Simulation summary

crystal, space group, system, theory, remark, result
In₄AuSb₅, R3m, -, PET-OMat-S (machine-learned potential), -, lowest ω_opt(Γ) (< 0 if imaginary) 16.04 1/cm
InGaAl₂N₄, P4̄2m, under an applied pressure of 10 GPa, r2SCAN meta-GGA, -, volume 11.3 Å³ per atom
TaRuCoPt, P2/m, -, r2SCAN meta-GGA, -, volume 13.9 Å³ per atom
GaIn₃PAs₃, Pmm2, -, r2SCAN-L, -, volume 26.4 Å³ per atom
ordered Ge₀.₆₂₅Si₀.₃₇₅, R3m, uniaxially strained by +2.4% along [112̄0], HSE06 hybrid DFT, without LO-TO splitting, top zone-centre optical mode 414 1/cm
ScGaAl₂N₄, P3m1, -, PET-OMat-S (machine-learned potential), -, single-crystal elastic constant C44 68.06 GPa; Poisson's ratio (Hill) 0.283; longitudinal wave velocity of the polycrystalline aggregate 8.401 km/s; polycrystalline shear wave velocity 4.621 km/s; Θ_D (elastic) 671.9 K
Zn₅S₃SeTe, R3m, "biaxial ε_∥ = -1.5%, (101̄0) plane", Stillinger-Weber (force field), -, volume 22.0 Å³ per atom
wurtzite GaN, -, uniaxially strained by +2.4% along [112̄0], DFT (PBEsol), -, energy difference ΔE with respect to the unstrained lattice 5.563 meV atom⁻¹; uniaxial stress σ (positive in tension) 6.554 GPa
WIrGe, F4̄3m, -, DFT (PBEsol), -, B_0 232 GPa
La₂CrMoO₈, C2, "uniaxially strained by +3% along [001], zero transverse strain", SevenNet-0 (machine-learned potential), without LO-TO splitting, top zone-centre optical mode 789 1/cm
ZrV₃C₄, Pm3̄m, -, HSE06 hybrid DFT, -, density of states within about 0.2 eV of the Fermi energy 0.404 states/eV per atom; isotropic shear modulus μ (Hill approximation) 211.6 GPa; polycrystalline Young's modulus (Hill) 513.3 GPa; single-crystal elastic constant C11 611.8 GPa; single-crystal elastic constant C12 141.2 GPa; single-crystal elastic constant C44 197.1 GPa
In₅Sn, Cmmm, -, BEEF-vdW, -, heat of formation 0.01 eV/atom
MnNi2Al, Fm-3m, -, r2SCAN+rVV10, -, density of states within about 0.2 eV of the Fermi energy 0.665 states/eV per atom; average Fermi velocity 4.366 10⁵ m/s; spin polarisation near the Fermi level -50.15 %; maximum local spin moment 3.724 μB
Mg₂CdZnO₄, P4̄m2, "biaxial ε_∥ = +1%, (001) plane", HSE06 hybrid DFT, -, computed E_gap 2.92 eV
CuAl3As2Te2, P-4m2, -, r2SCAN meta-GGA, without LO-TO splitting, top zone-centre optical mode 378 1/cm
Mn6InGaC2, Fm-3m, +1% uniaxial strain along [001], DFT (PBEsol), -, density of states within about 0.2 eV of the Fermi energy 0.788 states/eV per atom; spin polarisation near the Fermi level -39.41 %; maximum local spin moment 1.311 μB; energy difference ΔE with respect to the unstrained lattice 1.396 meV atom⁻¹; uniaxial stress σ (positive in tension) 3.910 GPa